LiBa4GaSb4 (I222), temperature: 300 by Boltzmann equation in PET-MAD, on a structure that the potential relaxed and DFT didn't -> mean LTC at 300 K (phonon Boltzmann equation, machine-learned force field) 1.08 W m-1 K-1, phonon thermal conductivity in the direction of highest conductivity at 300 K from Boltzmann transport calculations with an ML potential 1.15 W m-1 K-1, Boltzmann-transport lattice thermal conductivity κl along the poorest-conducting direction at 300 K from a machine-learned force field 0.96 W m-1 K-1, lattice thermal conductivity anisotropy ratio κ_max/κ_min at 300 K (BTE, machine-learned potential) 1.20, directionally averaged lattice thermal conductivity κL of the isotopically pure crystal at 300 K from the phonon BTE with an ML potential 1.09 W m-1 K-1, MLIP-predicted mean relative line width of the phonon modes at 300 K from the Peierls-Boltzmann equation 2.24 %
rhombohedral La3Th9Sb13Te3 (R3), temperature: 300 by Boltzmann equation in PET-MAD, on a structure that the potential relaxed and DFT didn't -> mean LTC at 300 K (phonon Boltzmann equation, machine-learned force field) 1.30 W m-1 K-1, phonon thermal conductivity in the direction of highest conductivity at 300 K from Boltzmann transport calculations with an ML potential 1.40 W m-1 K-1, Boltzmann-transport lattice thermal conductivity κl along the poorest-conducting direction at 300 K from a machine-learned force field 1.25 W m-1 K-1, lattice thermal conductivity anisotropy ratio κ_max/κ_min at 300 K (BTE, machine-learned potential) 1.12, directionally averaged lattice thermal conductivity κL of the isotopically pure crystal at 300 K from the phonon BTE with an ML potential 1.30 W m-1 K-1, MLIP-predicted mean relative line width of the phonon modes at 300 K from the Peierls-Boltzmann equation 1.01 %
tetragonal CuBS2 (I-42d), temperature: 300 by Boltzmann equation in PET-MAD, on a structure that the potential relaxed and DFT didn't -> mean LTC at 300 K (phonon Boltzmann equation, machine-learned force field) 10.32 W m-1 K-1, phonon thermal conductivity in the direction of highest conductivity at 300 K from Boltzmann transport calculations with an ML potential 11.47 W m-1 K-1, Boltzmann-transport lattice thermal conductivity κl along the poorest-conducting direction at 300 K from a machine-learned force field 9.74 W m-1 K-1, lattice thermal conductivity anisotropy ratio κ_max/κ_min at 300 K (BTE, machine-learned potential) 1.18, directionally averaged lattice thermal conductivity κL of the isotopically pure crystal at 300 K from the phonon BTE with an ML potential 10.47 W m-1 K-1, MLIP-predicted mean relative line width of the phonon modes at 300 K from the Peierls-Boltzmann equation 1.61 %
CsFeSiO4 (Pmc21), temperature: 300 by Boltzmann equation in PET-OMat, on a structure that the potential relaxed and DFT didn't (remark: without scattering by spins) -> mean LTC at 300 K (phonon Boltzmann equation, machine-learned force field) 1.39 W m-1 K-1, phonon thermal conductivity in the direction of highest conductivity at 300 K from Boltzmann transport calculations with an ML potential 2.46 W m-1 K-1, Boltzmann-transport lattice thermal conductivity κl along the poorest-conducting direction at 300 K from a machine-learned force field 0.74 W m-1 K-1, lattice thermal conductivity anisotropy ratio κ_max/κ_min at 300 K (BTE, machine-learned potential) 3.34, directionally averaged lattice thermal conductivity κL of the isotopically pure crystal at 300 K from the phonon BTE with an ML potential 1.40 W m-1 K-1, lattice contribution to the a-axis thermal conductivity at 300 K (MLFF + BTE) 0.74 W m-1 K-1